Calculated properties

When IrCoAl₄ intermetallic (Cmmm) (-0.75% uniaxial strain parallel to [100]) is calculated with DFT (PBEsol), the atomic volume is 15.7 Å3/atom. When WMoSe₄ (tungsten molybdenum selenide) (P-6m2) ((0001)-plane biaxial strain: +2%) is calculated with PBE+D3(BJ), the atomic volume is 20.4 Å3/atom. We ran DFT (PBEsol) on Zr3Co3Ge2Si (P-6) and found that its E_f is -0.77 eV per atom. We ran r2SCAN meta-GGA on LiCo₂Sn intermetallic (Fm-3m) and found that its softest optical mode frequency at q = 0 (negative if unstable) is 207.8 cm-1. We ran DFT (PBE) on ZrGe5N8 (R-3m) and found that its atomic volume is 11.3 Å3/atom. We ran DFT (PBEsol) on GeSi₅N₈ (I-4) ((001)-plane biaxial strain: -0.8%) and found that its electron effective mass is 0.61 m_0. We ran DFT (PBEsol) on NaYCdN2 (P-4m2) and found that its atomic volume is 19.7 Å3/atom. We ran DFT (PBE) on ScCo₈Ni₃Ga₄ intermetallic (R-3m) and found that its largest local spin magnetic moment μ_spin is 1.180 μB.